DFT results

crystal & space group & system & functional & result \\
\hline
PbCd$_3$Se$_2$S$_2$ & Pmm2 & - & hybrid DFT (HSE06) & unit-cell edge length a 4.369 Å; unit cell dimension b 4.307 Å; lattice parameter c 12.59 Å; ρ 5.372 g/cm³; avg. NN distance r$_{NN}$ 2.629 Å; average bond length from S to its 4 closest atoms 2.641 Å \\
CsMnInCl$_6$ (11$\bar{2}$0) & P312 & t$_{film}$ = 9.8 Å & optB88-vdW & calculated band gap E$_g$ 1.72 eV \\
SrMg$_2$Sn$_4$ & P$\bar{1}$ & Ge dopant on a Sn site (Ge$_{\mathrm{Sn}}$) (site 4 of 4), 1 out of 16 & MS0 & density of states within about 0.4 eV of the Fermi energy 0.387 states/eV per atom \\
ScTiSi & P4/nmm & - & WC & density of states within about 0.4 eV of the Fermi energy 0.931 states/eV per atom \\